Computed values

Crystal; Symmetry; System; Method; Remark; Result
copper (Cu); Fm-3m; self-supporting film (orientation (100), thickness 0.72 nm), slab of 4 atomic layers, ordered F adlayer (7.8 atoms/nm²) on the top surface, 300 K, transport along [011]; PBEsol on rescaled r²SCAN geometries; not checked against measurements; "width-normalized ballistic conductance 5.82 G₀/nm; conductance per unit cross-section in the ballistic limit 0.633 ×10¹⁵ S/m²; ballistic conductance per area normalized to the bulk value 0.535; fraction of bulk conductivity at the same constant scattering time 0.368; ballistic conductance ratio G/G_clean (same crystallographic direction) 0.513"
molybdenum monophosphide (MoP); P-6m2; self-supporting film (orientation (10-10), thickness 0.56 nm), asymmetric slab of 4 atomic layers, P-terminated top surface, T = 300 K, transport along [0001]; r²SCAN; not checked against measurements; "width-normalized ballistic conductance 4.03 G₀/nm; conductance per unit cross-section in the ballistic limit 0.557 ×10¹⁵ S/m²; ballistic conductance per area normalized to the bulk value 0.759; fraction of bulk conductivity at the same constant scattering time 0.483"
moly disilicide (MoSi2); I4/mmm; self-supporting film (orientation (101), thickness 2.96 nm), 30 atomic planes, Si termination top and bottom, bulk-truncated d_12(Si–Mo) = 0.99 Å, 300 K, I ∥ [1-1-1]; RPBE on rescaled r²SCAN geometries; not checked against measurements; "width-normalized ballistic conductance 8.63 G₀/nm; conductance per unit cross-section in the ballistic limit 0.224 ×10¹⁵ S/m²; ballistic conductance per area normalized to the bulk value 1.54; fraction of bulk conductivity at the same constant scattering time 0.852"
nickel monosilicide (NiSi); Pnma; self-supporting film (orientation (010), thickness 0.67 nm), 4-layer slab at 300 K, current in the [100] direction; r²SCAN; not checked against measurements; "width-normalized ballistic conductance 5.88 G₀/nm; conductance per unit cross-section in the ballistic limit 0.682 ×10¹⁵ S/m²; ballistic conductance per area normalized to the bulk value 1.05; fraction of bulk conductivity at the same constant scattering time 0.670"